r2SCAN run on tetragonal YNi₄P₄(001) slab in #123, no spin finished: surface energy per unit area = 0.8 J/m2
r2SCAN run on orthorhombic CuHgSiPS₂(010) slab in #20 finished: surface energy per unit area = 0.3 J/m2
r²SCAN+rVV10 run on orthorhombic Cs₃SbS₄(001) slab in #62 finished: surface energy per unit area = 0.3 J/m2
r2SCAN run on orthorhombic Rb₂BeH₄(111) slab in #62 finished: surface energy per unit area = 0.3 J/m2
r2SCAN run on Al2SeO6 in P42/mnm, (210) surface (remark: may be polar) finished: surface energy per unit area = 1.5 J/m2
r²SCAN+rVV10 run on monoclinic Ra₃SnSi₃Se(001) slab in #9 (remark: may be polar) finished: surface energy per unit area = 0.7 J/m2
r2SCAN run on hexagonal TaWC₂(101̄1) slab in #194 finished: surface energy per unit area = 2.9 J/m2
r2SCAN run on tetragonal ZrGa₂(116) slab in #141 finished: surface energy per unit area = 1.4 J/m2